DFT results

At the PET-OMat-S (machine-learned potential) level, AuCu3-type LuGa3 (+1.5% uniaxial strain along [111]) shows a strain-induced change in total energy of 1.126 meV atom⁻¹ and a uniaxial stress (+ tensile, − compressive) of 1.236 GPa.